{"formula": "a Si dangling bond (backed by one Ge, one O and one Si) near the interface of HfO2/SiO2 on Si0.75Ge0.25(001) strained to Si", "case": "0.6 Å into the Si0.75Ge0.25 from interface 1, the upper (001) face of Si0.75Ge0.25 against SiO2, total charge +1, reaction: Si-H → bare Si + H on a nearby anion", "xc": "DFT-HSE06", "remark": "one path at one site in one model; this method missed its lab check", "energy of the transition state relative to the neutral passivated site alone and a hole at the valence edge of Si0.75Ge0.25 [eV]": 2.28, "energy of the final state relative to the neutral passivated site alone and a hole at the valence edge of Si0.75Ge0.25 [eV]": 2.23}